La2Ru5B4 [Fmmm] / r²SCAN / interband ε2 averaged over 800–2500 nm: 43
Mo2VNb [#51] / r²SCAN / NN V–Mo separation: 2.60 Å / NN Nb–Mo separation: 2.73 Å
PtNi4 [#74] / r²SCAN / N(EF) with SOC: 1.14 per eV per atom / cohesive energy per atom with spin-orbit coupling (SOC): 4.68 eV per atom
U3AgRb4S8 [#166] / r2SCAN+rVV10 / formation energy: -1.58 eV per atom
Pt12AgIn3 [P4/mmm] / r²SCAN / NN Pt–Ag separation: 2.81 Å / first-neighbor distance r(Pt–Pt): 2.81 Å / NN Pt–In separation: 2.82 Å
VSc2MgO6 [#1] / r2SCAN+U / electron band mass: 12.00 m_e
BiZrHfAs [#164] / r²SCAN / formation energy: -0.85 eV per atom
Hg5KBr11 [#12] / r2SCAN+rVV10 / Vzz at the K nucleus: -1.28 ×10²¹ V/m² / EFG asymmetry parameter η at the K site: 0.52 / K NQCC (absolute value): 1.86 MHz / highest NQR transition frequency for K: 0.971 MHz
dimanganese arsenide [#62] / r²SCAN / plasma frequency: 1.70 eV / rms electron group velocity at EF: 2.44 ×10⁵ m/s / interconnect figure of merit ρλ: 44.7 ×10⁻¹⁶ Ω m² / min. plasma freq.: 1.43 eV / maximum Drude plasma frequency: 2.01 eV / ρλ product along the best axis: 32.7 ×10⁻¹⁶ Ω m²
MnAgO3 [#204] / r2SCAN+U / imaginary part of the interband dielectric function at 3 eV: 7.1 / imaginary part of the interband dielectric function at 5 eV: 4.3
ScHfWO6 [P42nm] / r2SCAN+U / oxygen 2p occupation number per atom: 4.9 / O 2p-band center vs. VBM (occupied states): -3.90 eV
SnCoRh2 [#139] / r²SCAN / volume: 14.7 Å³ per atom
ReNa2Cl6 [#148] / r2SCAN+rVV10 shifted to the HSE06 gap / long-wavelength refractive index: 1.85 / electronic dielectric constant: 3.42 / refractive index at 589 nm: 1.90 / double refraction at long wavelengths: 0.012 / birefringence (λ = 589 nm): 0.015 / Abbe number: 19
AsTeSe3 [P21/m] / r2SCAN+rVV10 (remark: metallic, and in good metals electrons carry most of the heat) / B/G: 2.24 / speed of longitudinal sound waves: 3.01 km/s / S-wave velocity VS: 1.59 km/s / average sound velocity: 1.78 km/s / ΘD: 178 K / minimum phonon thermal conductivity: 0.39 W/m·K
NpFr2O2Br4 [#14] / r2SCAN+rVV10 shifted to the HSE06 gap / long-wavelength refractive index: 1.81 / electronic dielectric constant: 3.28 / refractive index at 589 nm: 1.87 / double refraction at long wavelengths: 0.044 / birefringence (λ = 589 nm): 0.074 / Abbe number: 14
Pt2RuMg8 [#71] / r²SCAN / C11: 130 GPa / C12: 59.6 GPa / C13: 64.7 GPa / C22: 111 GPa / C23: 65.7 GPa / C33: 104 GPa
GaZr6P2 [#189] / r²SCAN / bulk modulus: 134 GPa
MgCu3Te4 [#215] / r²SCAN / imaginary part of the interband dielectric function at 3 eV: 0.84 / imaginary part of the interband dielectric function at 5 eV: 13
RuNbSrAs2 [#119] / r²SCAN / formation energy: -0.77 eV per atom
Pd5Ni4 [#139] / r²SCAN / reflectance at 450 nm: 64 % / reflectance at 550 nm: 69 % / reflectance at 633 nm: 72 % / reflectance at 650 nm: 72 %
Au2Na2SeS [#38] / r²SCAN / average Bader volume of Na: 10.2 Å^3 / average Bader volume of Au: 31.8 Å^3 / average Bader volume of Se: 32.2 Å^3 / average Bader volume of S: 29.0 Å^3
Au2Pd3Ba8 [#65] / r²SCAN / C_abs/V of a small sphere in water (400–700 nm): 29 μm²/μm³ / C_abs/V of a small sphere in water (700–1350 nm): 10 μm²/μm³
InZr4N2 [#63] / r²SCAN / plasma frequency: 3.20 eV / rms electron group velocity at EF: 4.26 ×10⁵ m/s / interconnect figure of merit ρλ: 21.8 ×10⁻¹⁶ Ω m² / min. plasma freq.: 2.28 eV / maximum Drude plasma frequency: 4.34 eV / ρλ product along the best axis: 12.3 ×10⁻¹⁶ Ω m²
Ga2TeS2 [Cc] / HSE06 / calculated electronic band gap: 2.53 eV
CuMg3Ca4 [#123] / r²SCAN / NN Ca–Cu separation: 3.12 Å / NN Ca–Mg separation: 3.43 Å
InTl2CsCl6 [#148] / r2SCAN+rVV10 / energy above hull (E_hull): 60 meV atom⁻¹ / energy of cohesion: 3.14 eV per atom / D_calc: 4.35 g/cc / ΔHf (incl. SOC): -1.505 eV per atom
AuTa4C2P [#187] / r²SCAN / N(EF) with SOC: 0.36 per eV per atom
Ca2GeN [#63] / r²SCAN / partial DOS of Ca 3d states at EF per eV and Ca atom: 0.065 / partial DOS of Ge 4s states at EF per eV and Ge atom: 0.046 / partial DOS of Ge 4p states at EF per eV and Ge atom: 0.49 / partial DOS of N 2p states at EF per eV and N atom: 0.17
TiICl2 [#38] / r2SCAN+U+rVV10 / total magnetic moment per atom: 0.00 μ_B/atom
Sr2PoBr2 [#164] / r2SCAN+rVV10 / polonium 6p occupation number per atom: 5.4 / Po 6p-band center vs. VBM (occupied states): -0.70 eV / bromine 4p occupation number per atom: 5.8 / Br 4p-band center vs. VBM (occupied states): -3.06 eV
CeKCs2Cl6 [#225] / r2SCAN+U / energy above hull (E_hull): 21 meV atom⁻¹ / D_calc: 2.93 g/cc
MgYCsSe3 [#11] / r2SCAN+rVV10 / Vzz at the Cs nucleus: -4.42 ×10²¹ V/m² / EFG asymmetry parameter η at the Cs site: 0.90 / Cs NQCC (absolute value): 0.367 MHz / highest NQR transition frequency for Cs: 0.072 MHz / Vzz at the Y nucleus: 2.96 ×10²¹ V/m² / EFG asymmetry parameter η at the Y site: 0.70